Computed values

| Formula | System | Theory | Remark | Result |
|---|---|---|---|---|
| amorphous Ta2O5 with 4.7 OH per nm², carrying the product of O-H* + Ru(dmbd)(CO)3 → O-Ru(CO)3(dmbd·H)* | reaction Ru(CO)3(dmbd·H)* + H2 → RuH(CO)3(dmbd·H)* + H* (with that H on an atom that held the fragment), surface cell area 1.27 nm² | rev-vdW-DF2//r2SCAN+rVV10 | not checked against measurements; one patch of a glass that a learned potential made; the precursor's own reaction is doubtful; the saddle may be that of another motion; the slab has a lower form | ΔE‡ (from the adsorbed state) 1.08 eV; energy of the transition state with respect to the separated reactants 0.97 eV |
| a-SiO2 slab with 4.1 surface OH per nm² | reaction [C2H3O2]* + Ru(acac)3 → acac* + [C2H3O2]Ru(acac)2 (Ru(acac)3 = tris(acetylacetonato)ruthenium) at a full inhibitor layer of acetic acid (bound by AcOH + OH* → C2H3O2* + H2O; 3.4 per nm²), surface cell area 1.45 nm² | rev-vdW-DF2//r2SCAN+rVV10 | not checked against measurements; crowded by its periodic images; from a constrained structure, not a true saddle; one patch of a glass that a learned potential made; the slab has a lower form | ΔE‡ (from the adsorbed state) 2.45 eV |
| clean TiN(100) surface | reaction Ru(chd)(CO)3 → C9H7O3Ru* + H* (by C-H scission, on the surface's metal atoms; Ru(chd)(CO)3 = tricarbonyl(1,3-cyclohexadiene)ruthenium) at a full inhibitor layer of pyridine (bound by pyridine → C5H4N* + ½ H2; 4.5 per nm²), surface cell area 1.78 nm² | r2SCAN+rVV10 | not checked against measurements; from a constrained structure, not a true saddle; its electronic state is in doubt | ΔE‡ (from the adsorbed state) 3.65 eV |
| H-terminated Si(100)-(2×1), one H per dimer atom | etch step (*Si)2(*SiH)SiF + HF(g) → (*Si)(*SiH)SiF2 + *SiH (HF breaking the Si-Si back bond), 1.18 nm² supercell | HSE06-D3(BJ)//r2SCAN+rVV10 | r2SCAN+rVV10 missed its lab check on barriers | ΔE‡ relative to the adsorbed state 1.72 eV; ETS − E_separated reactants 1.39 eV; reverse reaction barrier 2.04 eV |
| AlN(10-10) fully covered by NH2 on the top Al sites and H on the top N sites, one per site | reaction N-H* + AlCl3 → N-AlCl2* + HCl (first ligand exchange), 0.93 nm² supercell | HSE06-D3(BJ)//r2SCAN+rVV10 | r2SCAN+rVV10 missed its lab check on barriers | transition-state energy relative to the adsorbed state 0.71 eV; ETS − E(separated reactants) -1.97 eV; ΔE‡_rev (adsorbed products) 0.49 eV; effective energy barrier including the desorption step (largest climb from any state to any later state) 1.49 eV |
| H-terminated Ge(110) | reaction Ge2H6(g) + H* → GeH3* + GeH4(g) (exchange with a surface group; the molecule's Ge atom gives one of its own H atoms to the leaving group, and takes the surface's) at a surface Ge atom, 1.36 nm² supercell | ωB97M-V//r2SCAN+rVV10 | not checked against measurements | transition-state energy relative to the adsorbed state 1.66 eV; ETS − E(separated reactants) 1.35 eV; ΔE‡_rev (adsorbed products) 1.78 eV; effective energy barrier including the desorption step (largest climb from any state to any later state) 1.66 eV |
| bare Mo(110) | reaction SiMe3(OMe) → SiMe3* + OMe* (SiMe3(OMe) = methoxytrimethylsilane), 1.12 nm² cell | optB88-vdW//r2SCAN+rVV10 | r2SCAN+rVV10 missed its lab check on barriers | ΔE‡ (from the adsorbed state) 0.54 eV; energy of the transition state with respect to the separated reactants -0.37 eV |
| (2×1)-reconstructed Si0.5Ge0.5(100) surface with each dimer atom capped by a single hydrogen atom | reaction Si-H* + SiH3(NiPr2) → Si-SiH3* + HNiPr2 (ligand exchange on a hydrogen-ended surface), 1.22 nm² supercell | HSE06-D3(BJ)//r2SCAN+rVV10 | not checked against measurements; a higher saddle may lie on the way; one random arrangement of the alloy | transition-state energy relative to the adsorbed state 0.78 eV; ETS − E(separated reactants) 0.18 eV; Ea,rev (from an intermediate) 0.69 eV; effective energy barrier including the desorption step (largest climb from any state to any later state) 0.78 eV |
| 4H-SiC (0001) surface with the remaining sites H-covered | reaction H(g) + CH3* → CH4(g) (abstraction by a radical) at a surface Si atom, neighbouring Si site occupied by H, cell area 0.98 nm² | HSE06-D3(BJ)//r2SCAN+rVV10 | r2SCAN+rVV10 missed its lab check on barriers | transition-state energy relative to the adsorbed state 0.98 eV; ETS − E(separated reactants) 0.96 eV; ΔE‡_rev (adsorbed products) 1.85 eV |
| amorphous Si3N4 with 4.3 NH2 and 4.3 NH per nm² | reaction N-H* + Ru(EtCp)(dmpd) → N-Ru(EtCp)* + Hdmpd (Ru(EtCp)(dmpd) = (2,4-dimethylpentadienyl)(ethylcyclopentadienyl)ruthenium), 1.16 nm² cell | HSE06-D3(BJ)//r2SCAN+rVV10 | r2SCAN+rVV10 missed its lab check on barriers; crowded by its periodic images; its edge-sharing tetrahedra may be unusually reactive; one patch of a glass that a learned potential made; the saddle may be that of another motion; the slab has a lower form | ΔE‡ (from the adsorbed state) 1.33 eV; energy of the transition state with respect to the separated reactants 0.24 eV |
| amorphous Al2O3 with 7.2 OH per nm² | reaction O-H* + InMe3 → O-InMe2* + CH4 (InMe3 = trimethylindium), 1.11 nm² cell | r2SCAN+rVV10 | this method missed its lab check on barriers; includes a surface proton's move; one patch of a glass that a learned potential made; the slab has a lower form | ΔE‡ (from the adsorbed state) 0.39 eV |
| clean (0001) surface of ruthenium | reaction BuCHCH2 → C6H11* + H* (by C-H scission; BuCHCH2 = 1-hexene), surface cell area 1.01 nm² | RPBE//r2SCAN+rVV10 | r2SCAN+rVV10 missed its lab check on barriers | ΔE‡ (from the adsorbed state) 0.28 eV; energy of the transition state with respect to the separated reactants 0.23 eV |
| clean (110) surface of tungsten | reaction SiMe3(NHSiMe3) → Si2C5H16N* + CH3* (SiMe3(NHSiMe3) = hexamethyldisilazane), surface cell area 1.13 nm² | r2SCAN+rVV10 | this method missed its lab check on barriers | ΔE‡ (from the adsorbed state) 0.47 eV; energy of the transition state with respect to the separated reactants -0.56 eV |
| amorphous WO3 with 4.1 OH per nm² (a model of tungsten's native oxide), carrying the product of O-H* + MoO2Cl2 → O-MoO2Cl* + HCl | reaction MoO2Cl* + H2 → MoHOCl(OH)*, surface cell area 1.46 nm² | r2SCAN+rVV10 | not checked against measurements; one patch of a glass that a learned potential made; the precursor's own reaction is doubtful | ΔE‡ (from the adsorbed state) 1.78 eV; energy of the transition state with respect to the separated reactants 1.75 eV; final-state energy with products adsorbed, relative to reactants at infinite separation 0.58 eV |
| a-HfO2 slab with 6.7 surface OH per nm² | reaction O-[C4H12NSi]* + Hf(MeCp)2Me2 → O-Hf(MeCp)2Me* + [C4H12NSi]Me (Hf(MeCp)2Me2 = dimethylbis(methylcyclopentadienyl)hafnium) at a full inhibitor layer of bis(dimethylamino)dimethylsilane (bound by SiMe2(NMe2)2 + H* → SiC4H12N* + C2H7N; 1.7 per nm²), surface cell area 1.19 nm² | ωB97M-V//r2SCAN+rVV10 | not checked against measurements; crowded by its periodic images; from a constrained structure, not a true saddle; one patch of a glass that a learned potential made; other bonds change too | ΔE‡ (from the adsorbed state) 3.76 eV |
| amorphous sp²-BN | reaction B-N + NH3 → B-NH2 + H-N of one molecule with one B-N bond, one typical bond, r = 1.46 Å, θ(B–N–B) = 106°/128° to it, nearest neighbors of attacked B: 3 N, of leaving N: 3 B | rev-vdW-DF2 on r2SCAN+rVV10 geometries | barely checked against measurements; the glass is a bond-switching model; other bonds change too; probably about 0.2 eV too low, to judge by coupled cluster on molecules; the highest of 2 saddles; the molecule is no longer intact at the start | activation energy relative to the molecule's lowest-energy state next to the bond 1.66 eV |
| clean iridium (111) surface | reaction N2H4 → NH2* + NH2* (dissociative adsorption), 1.02 nm² supercell | RPBE//r2SCAN+rVV10 | r2SCAN+rVV10 missed its lab check on barriers | transition-state energy relative to the adsorbed state 0.22 eV; ETS − E(separated reactants) -0.40 eV; Ea,rev 0.42 eV |
| H-covered Si(001)-2×1 | reaction Sn (second layer) + Si (top layer) → Sn (top layer) + Si (second layer) (direct exchange between the top two layers; the two bonded atoms swap places directly, with no adatom or vacancy to help), 2.36 nm² cell | HSE06-D3(BJ)//r2SCAN+rVV10 with a ωB97M-V cluster correction | not checked against measurements | ΔE‡ 3.40 eV; Ea,rev 3.31 eV; overall energy barrier (largest rise from any state to a later one) 3.45 eV |
| clean (101) surface of anatase TiO2 | ligand transfer O* + Hacac → O-H* + acac*, which hands acac to a top Ti atom (originally bonded to 5 O), 1.55 nm² supercell | RPBE//r2SCAN+rVV10 | not checked against measurements; a lower path may exist | ΔE‡ relative to the adsorbed state 0.32 eV; ETS − E_separated reactants 0.39 eV; reverse reaction barrier 0.43 eV; overall barrier (largest rise from any state to a later one) 0.39 eV |
| Si(001)-(2×1):H with one As atom in the nearest like top-layer position not directly bonded to the reaction site, which is itself not part of the H coverage | reaction Si2H6(g) → SiH3* + SiH3* (dissociative adsorption) at the two atoms of one dimer (bare Si and bare Si), As site unoccupied by H, 2.36 nm² periodic cell | r2SCAN+rVV10 | this method missed its lab check on barriers | transition-state energy relative to the adsorbed state 0.53 eV; ETS − E(separated reactants) 0.05 eV; Ea,rev 2.75 eV; overall energy barrier (largest rise from any state to a later one) 0.53 eV |
| H-terminated InN(0001) | reaction GaCH3(g) + H* → GaH(CH3)* (insertion in a surface bond) at a surface In atom, H on 3 of every 4 surface atoms, 1.30 nm² slab cell | rev-vdW-DF2//r2SCAN+rVV10 | not checked against measurements | transition-state energy relative to the adsorbed state 0.87 eV; ETS − E(separated reactants) -1.29 eV; Ea,rev 0.34 eV |
| clean (0001) surface of cobalt | reaction Zr(NMe2)4 → C8H23N4Zr* + H* (by C-H scission; Zr(NMe2)4 = tetrakis(dimethylamido)zirconium), surface cell area 0.84 nm² | optB88-vdW//r2SCAN+rVV10 | r2SCAN+rVV10 missed its lab check on barriers; crowded by its periodic images | ΔE‡ (from the adsorbed state) 0.76 eV; energy of the transition state with respect to the separated reactants -1.82 eV |
| otherwise clean (10-10)-oriented GaN surface | reaction H* + H* → H2(g) (recombinative desorption) at two bonded surface atoms (Ga-H and N-H), 1.32 nm² supercell | ωB97M-V//r2SCAN+rVV10 | r2SCAN+rVV10 missed its lab check on barriers | ΔE‡ 2.68 eV; ΔE‡_rev (adsorbed products) 0.84 eV |
| fluorine-passivated β-Ga2O3(010) with 11.6 fluorine atoms per nm² | ligand transfer F* + AlCl(CH3)2 → CH3* + AlFCl(CH3), which hands CH3 to a top Ga atom (originally bonded to 3 F and 2 O), 1.37 nm² supercell | RPBE//r2SCAN+rVV10 | r2SCAN+rVV10 missed its lab check on barriers; a higher saddle may lie on the way; the saddle covers only a later part of the step; the saddle may be that of another motion; the surface is metastable, as it has a lower form | transition-state energy relative to the initial state of the path 0.03 eV; ETS − E_separated reactants -0.67 eV; overall activation barrier including product desorption (maximum energy increase from any state to a subsequent one) 0.07 eV |